First-principles data

According to HSE06@PBE, Ga₇P₄As₃ in R3, #146 (+1% biaxial strain in the (0001) plane, other dimensions held) has a calculated band gap of 1.9 eV.
According to DFT-r2SCAN, Hg₃SeTe₂ in Imm2, #44 (remark: doubtful: it includes the strain energy of another functional's geometry) has an energy of formation of -0.2 eV per atom.
At the DFT-PBEsol level, Si2As3PO14 in P1 (+2% biaxial strain in the (001) plane) shows a calculated smallest direct gap of 2.444 eV.
At the DFT-r2SCAN level, Li₂LuCl₅ in I4/m, #87 (-2.25% uniaxial strain along [110]) (remark: doubtful) shows a mean electron mass of 1.04 electron masses.
At the DFT-PBEsol level, ZrMoSe2Te2 in Cm (+2% uniaxial strain along [001]) shows a density of states within about 0.2 eV of the Fermi level of 0.571 states/eV per atom.
According to PBE+U, LaCo₃B₄O₁₂ in C2, #5 has a lattice constant a of 7.589 Å, a lattice constant b of 9.815 Å, a lattice constant c of 5.988 Å and a β of the conventional cell of 111.9 °.
According to SevenNet-0 (machine-learned potential), CdSiN2 in P-6m2 (remark: doubtful: it includes the strain energy of another functional's geometry) has an energy of formation of 0.9 eV per atom.
According to HSE06@PBE, In₂AlP₂Sb in Imm2, #44 has a calculated smallest direct gap of 0.961 eV.